r²SCAN+rVV10 gives a slab model of the tetragonal ZrO2 (101) surface (P42/nmc, free-standing, 8 cation layers) (3.6 × 3.6 × 5.2 Å cell setting, bare surfaces, lateral lattice parameters relaxed, areas from the unrelaxed slab) (remark: not checked against measurements; the k-mesh can miss a band edge) a mean electron affinity χ of the two faces, referenced to the bulk conduction band minimum of 3.05 eV.
HSE06 on r²SCAN geometries gives an O atom (neighbours Ga at 1.86 Å (which has 4 O), Ga at 1.92 Å (4 O), Ga at 1.99 Å (5 O); 2.9 Å from the defect) at an O vacancy (charge +1; the missing O was bonded to 3 Ga; nearest metals Ga at 1.7 Å, Ga at 2.0 Å, Ga at 2.3 Å, Ga at 3.3 Å and Ga at 3.3 Å) in Ga2O3 in the amorphous phase (remark: a learned potential made the glass; this form is never the stable one in HSE06) a s-projected atomic spin population (PAW sphere) of 0.007 electrons and a p-electron spin moment of the atom within its PAW sphere of 0.045 electrons.
r²SCAN predicts that the Si vacancy on Hf/Si-terminated FeB-type HfSi(110) (ideal cut) (remark: not checked against measurements; a lower path may exist; uses lower magnetic states in which it wasn't relaxed; another, rearranged cut of this plane is lower; this ideal face wouldn't be stable in equilibrium) has a Vineyard attempt frequency across [001] of 140 THz and an imaginary frequency at the top of the migration barrier across [001], given as a positive number of 2.1 THz.
rev-vdW-DF2 gives Ru(cymene) adsorbed on Ru(10-11) (cymene: p-cymene) a net charge of the adsorbed species by Bader analysis of 0.23 e, a ΔWF on adsorption, 1.59 nm² per adsorbate of -1.03 eV and an ω_max of the adsorbate (harmonic) of 3118 cm⁻¹.
LAK on r²SCAN geometries gives an O atom (bonded to 2 In and 1 Zn at 1.94 to 2.13 Å) in InGaZnO4 in the amorphous phase (melt-quench model no. 2, without defects) (remark: such values missed their lab check; a learned potential made the glass) a ¹⁷O quadrupole coupling C_Q (eQV_zz/h) of 5.00 MHz.
r²SCAN + Boltzmann transport predicts that YNi4B (P6/mmm) (remark: this method missed its lab check) has a phonon-limited electron mean free path at 295 K along the a axis, calculated as ρλ divided by the phonon-limited resistivity of 8.65 nm, an electron mean free path in the c direction at 295 K, as the ρλ product over the electron-phonon resistivity of 9.42 nm, a λ_e along a (current-weighted, T = 295 K) of 9.93 nm and a current-weighted electron MFP along c at 295 K of 10.1 nm.
rev-vdW-DF2 predicts that H2* → 2 H* on Rh(111) (remark: it probably has a faster way to split) has a H–H separation in the transition state of the bond undergoing scission of 1.17 Å, a magnitude of the imaginary frequency at the transition state in the rigid-slab approximation of 669 cm⁻¹ and a Q_ads^TS (Bader, net) of 0.01 e.
B3LYP-D4/C-PCM with no outer waters predicts that [MnCl(H2O)5]⁺(aq) (octahedral coordination, spin sextet) has a highest harmonic vibrational frequency of 3834 cm⁻¹.
r²SCAN-D4/SMD//B3LYP-D4 with no outer waters and a literature proton hydration energy predicts that the aqueous equilibrium [Cu(NH3)3(H2O)2]²⁺ ⇌ [Cu(NH3)3(OH)]⁺ + H2O + H⁺ (remark: the same calculation in ωB97M-V/SMD missed its lab check; the method's mean absolute error on like measurements is 4.0 log units) has a pK_a at 25 °C of 7.5.
r²SCAN predicts that an O atom (of a hydroxyl; neighbours Zn at 1.99 Å (which has 5 O), Zn at 2.01 Å (4 O); H at 0.969 Å; 0.97 Å from the defect) at interstitial H (charge -1; as a hydroxyl; nearest metals Zn at 2.4 Å, Zn at 2.5 Å, Zn at 2.8 Å, In at 2.9 Å and Ga at 2.9 Å) in amorphous mixed oxide of indium, gallium and zinc in the atomic proportions 1:3:2 (remark: not checked against measurements; a learned potential made the glass; metals trap two of the electrons, and in HSE06 such forms are almost never as stable as charge +1; without the cell's charged background, about 0.2 eV higher per unit of positive charge; with the core hole its sign may differ) has an initial-state O 1s core-level binding energy shift relative to the O average in the defect-free film of 0.32 eV and an initial-state chemical shift of the O 1s XPS binding energy from the same atom's defect-free value of -0.38 eV.
PBEsol + non-self-consistent spin-orbit coupling on rescaled r²SCAN geometries gives a free-standing 1.32 nm diameter [110] nanowire of Ag (Fm-3m) (23 atoms per repeat, 300 K, current along the wire) (remark: not checked against measurements) a conductance in the ballistic limit (Fermi energy shifted by -0.2 eV) of 16.8 G₀, a conductance in the ballistic limit (Fermi energy shifted by -0.1 eV) of 16.1 G₀, a conductance in the ballistic limit (Fermi energy shifted by +0.1 eV) of 16.1 G₀ and a conductance in the ballistic limit (Fermi energy shifted by +0.2 eV) of 16.0 G₀.
PBEsol ΔSCF on r²SCAN+rVV10 geometries gives an F atom (in F5W; bonded to W; accepting an H bond from O; one of 4 alike) of the adsorbed product of the step O-H* + WF6 → O-WF5* + HF on hydroxyl-covered (0001) face of alpha-Al2O3 bearing 15.3 bridged OH groups per square nanometre (adsorbed at an areal density of 0.73/nm²) (remark: its lab check passed, but had no case like this; the product may have lower forms) a F 1s binding energy (referenced to the vacuum level of the adsorbate-free surface, calibrated to one measured line) of 689.90 eV.
RPBE + harmonic transition-state theory on rescaled r²SCAN geometries and vibrations gives O_i migration in Mo3Si (trimolybdenum silicide) (Pm-3n) (at 1 bar O2, assuming a dilute solution and no compound formation) (remark: not checked against measurements) a common logarithm of the permeability coefficient in atoms per metre per second at 100 °C of -5.8, a common logarithm of the permeability coefficient in atoms per metre per second at 400 °C of 4.7 and a common logarithm of the permeability coefficient in atoms per metre per second at 800 °C of 9.7.
RPBE//rev-vdW-DF2 predicts that the surface reaction Al(C2H5)2F_ads → Al(C2H5)F_ads + C2H5_ads at the Al/Rh-terminated (110) surface of RhAl (remark: this method puts whole depositions too far uphill) has a reaction energy with each species adsorbed separately of -0.23 eV.
rev-vdW-DF2 predicts that Ti(NH2)Br2 adsorbed on N/Ti-terminated TiN(100) has a net charge of the adsorbed species by Bader analysis of -0.23 e, a ΔWF on adsorption, 1.07 nm² per adsorbate of 0.43 eV and an ω_max of the adsorbate (harmonic) of 3430 cm⁻¹.
TASK on r²SCAN geometries gives ZnO (P63mc) with Ta on 2.08% of the Zn sites (8.8×10²⁰ cm⁻³) (periodic array of neutral dopants, at the undoped r2SCAN lattice, site symmetry 3m, no spin-orbit coupling) (remark: the same calculation in HSE06 missed its lab check) a Burstein–Moss shift of the undoped host at the same electron concentration in the rigid-band approximation of 1.097 eV, a rigid-band electron optical effective mass of the undoped host at equal carrier density of 0.432 m₀ and an unscreened intraband plasma energy ħω_p of the dopant-free host with the Fermi level rigidly shifted to the same electron density of 1.68 eV.
r²SCAN-D4//ωB97X-D3(BJ) gives the gas-phase ion-pair formation e⁻ + AlHI2 → AlI2⁺ + H⁻ + e⁻ (remark: not checked against measurements) a thermodynamic energy threshold E_thr at 0 K of 9.83 eV.
DD-PBE0 gives an interstitial O2 in amorphous InGaZnO_x (In:Ga:Zn = 1:1:4) (Fermi level at the bottom of the conduction band, with O2 gas as the reference state) (remark: a learned potential made the glass; not checked against measurements, and a related check on crystals missed; without dispersion) a std. dev. of E_form over sites bordering voids at charge 0 of 0.31 eV, a std. dev. of E_form over sites bordering voids at charge -1 of 0.34 eV and a std. dev. of E_form over sites bordering voids at charge -2 of 0.21 eV.
LAK on r²SCAN geometries gives an O atom (bonded to 2 In and 2 Ga at 1.90 to 2.39 Å) in amorphous InGaO_x (In/Ga = 1/1) (melt-quench model no. 2, without defects) (remark: such values missed their lab check; a learned potential made the glass) a ¹⁷O quadrupole coupling C_Q (eQV_zz/h) of 3.31 MHz.
r²SCAN ΔSCF on r²SCAN+rVV10 geometries predicts that a C atom (in a molecule with no bond to the surface; bonded to 3 C and Hf; one of 2 alike) of intact adsorbed Hf(MeCp)2Me(OMe) on amorphous SiO2 with 4.1 OH per nm² (coverage 0.69 per nm²) (remark: not checked against measurements; one small patch, and a learned potential made the glass; the surface is metastable, as it has a lower form) has a core-level C 1s binding-energy shift (relative to C bonded to 3 C and Hf in gaseous Hf(MeCp)2Me(OMe)) of 0.25 eV, an initial-state part of the C 1s shift (relative to C bonded to 3 C and Hf in gaseous Hf(MeCp)2Me(OMe)) of 0.90 eV and a final-state (screening) part of the C 1s shift (relative to C bonded to 3 C and Hf in gaseous Hf(MeCp)2Me(OMe)) of -0.65 eV.
rev-vdW-DF2//r²SCAN+rVV10 predicts that Ti(OiPr)4 adsorbed on a free monolayer of h-BN (coverage 0.74 per nm², intact) (remark: not checked against measurements) has an energy of adsorption, negative when adsorption is favorable of -0.83 eV.
rev-vdW-DF2 predicts that (CH3)2NNH2* + O* → CH3N(CH2)NH2* + OH* on W(110) (remark: this method missed its lab check) has an E_act vs. separately adsorbed reactants of 1.40 eV.
PBE0-D3(BJ)//ωB97X-D3(BJ) predicts that the gas-phase dissociative ionization e⁻ + MoCl3(PMe3) → MoCl2(PMe3)⁺ + Cl + 2 e⁻ (remark: not checked against measurements; a ground state's spin is unsure) has a thermodynamic energy threshold E_thr at 0 K of 10.40 eV.
harmonic transition-state theory on rev-vdW-DF2 predicts that the reaction Mo(cyclo[CCHCHCHCH])(Cp)* → Mo(Cp)* + cyclo[CCHCHCHCH]* on Mo(321) (remark: this method missed its lab check on barriers) has a base-10 logarithm of the forward reaction rate constant in s⁻¹ at 200 °C of 8.9, a base-10 logarithm of the forward reaction rate constant in s⁻¹ at 300 °C of 9.6, a base-10 logarithm of the forward reaction rate constant in s⁻¹ at 400 °C of 10.1 and a 300 °C reverse rate constant per site at unit coverages, log10(k/s⁻¹) of 7.9.
PBEsol on rescaled r²SCAN geometries (VASP) gives P on As's site at the coherent twin boundary on (111) in BAs (boron monoarsenide) (F-43m) (rotation twin, q = 0, ΔE = E(defect at twin) − E(defect in bulk)) (remark: not checked against measurements) a site energy at 1.1 Å from the fault center toward the cation face (hexagonal stacking) of 0.035 eV, an E_site (cubic stacking, 1.7 Å from the fault midplane toward the anion face) of 0.000 eV and a segregation energy in a cubic-stacked layer 3.8 Å from the fault centre towards the cation face of -0.001 eV.
PBEsol ΔSCF on r²SCAN+rVV10 geometries gives a C atom (in C3H9Si; bonded to 3 H and Si; one of 3 alike) of reacted SiMe3Cl (split into C3H9Si (on O) and Cl (with no bond to the surface)) on Ge(100)-(2×1), with one OH and one H on each dimer, and every OH on the same side of the row (coverage 0.78 per nm²) (remark: not checked against measurements; other products may be lower) a C 1s binding energy shift relative to C bonded to 3 H and one Si in gas-phase SiMe3Cl of -1.05 eV.
HSE06 gives interstitial Fe next to interstitial H in diamond cubic Si (Fd-3m) (charge +2, spin 3/2, about Cs symmetry, nucleus: Si with 4 Si at 2.35 to 2.41 Å and 1 Fe at 2.77 Å, 2.77 Å from the atom with the most spin, mean of 2 alike) (remark: the isotropic part lacks core polarization) an eigenvalue of A(²⁹Si) closest to zero of -4.65 MHz, a middle principal silicon-29 HFC value by magnitude of -5.11 MHz and a largest-magnitude principal value of the ²⁹Si hyperfine tensor of -6.13 MHz.
HSE06 on r²SCAN geometries gives an In atom (neighbours O at 2.08, 2.09, 2.11, 2.24 and 2.28 Å; nearest metal Zn at 3.07 Å; 4.08 Å from the defect) at interstitial H (charge 0; as H on metal; nearest metals Zn at 1.6 Å, Zn at 2.1 Å, Zn at 2.8 Å, Zn at 3.2 Å and In at 3.3 Å) in amorphous mixed oxide of indium, gallium and zinc in the atomic proportions 1:1:2 (remark: a learned potential made the glass; the structure isn't a minimum in HSE06; this method's Ga and In couplings were 30 to 70% too small in two measured radicals; the isotropic part lacks core polarization; this form is never the stable one in HSE06) an isotropic ¹¹⁵In HFCC of -25.8 MHz, an A_min(¹¹⁵In) (hyperfine principal value of smallest magnitude) of -23.3 MHz, an A_mid(¹¹⁵In) (hyperfine principal value of intermediate magnitude) of -27.0 MHz and an A_max(¹¹⁵In) (hyperfine principal value of largest magnitude) of -27.3 MHz.
PBE0-D3(BJ)//ωB97X-D3(BJ) predicts that the gas-phase dissociation Ni(CO)2(CNMe) → Ni(CO)2 + CNMe (CNMe: methyl isocyanide) (remark: not checked against measurements) has a bond dissociation energy (BDE) at 0 K of 1.60 eV.
RPBE on rescaled rev-vdW-DF2 geometries gives N-doped Cu(100) (one substitutional N in the topmost layer) (N shifts off the site during geometry optimization) (remark: the same calculation in rev-vdW-DF2 missed its lab check on pure metals) a ΔE for host + NH3(g) → host with N in place of one Cu + 3/2 H2(g) + Cu(s) of 2.48 eV and a ΔE_seg (this site minus the equivalent site at 5.4 Å depth) of -1.29 eV.
LAK on r²SCAN geometries gives Si3Ge (P-4m2) with a substitutional Sb concentration of 3.8×10²⁰/cm³ (3.12% of Ge lattice sites) (ordered alloy, periodically repeated neutral dopants, lattice constants fixed at the undoped r2SCAN values, no SOC) (remark: not checked against measurements) a shift of the valence band maximum on doping, referenced to the host atomic cores of -0.021 eV, a remaining spectral weight at the top of the valence band of 100 %, a VBM weight on Sb of 1.2 %, a shift of the conduction band minimum on doping, referenced to the host atomic cores of -0.071 eV, a remaining spectral weight at the bottom of the conduction band of 97 % and a projection of the CBM state onto Sb of 4.5 %.
ωB97M-V/SMD//B3LYP-D4 with 12 explicit outer waters predicts that [Ce(NH2OH)(H2O)7]³⁺ in aqueous solution (dodecahedral, doublet, ligand bound by 1 O on N, protonated at amine N; ligand, in any protonation state: hydroxylamine) has a net IAO charge on the outer-sphere waters of 0.59 e.